Compound & Space group & Case & Theory & Remark & Calculated band-gap energy [eV] & observed \\
\hline
CrB-type YGe & Cmcm, No. 63 & -3.6% uniaxial strain along [100] & r²SCAN+SOC & - & 0.00 & unstrained YGe (Cmcm): band gap = 0 eV (metallic, no gap) \\
Ni$_4$Au & R-3m, No. 166 & at 8 GPa & HSEsol & doubtful: the cell isn't fully relaxed & 0.00 & - \\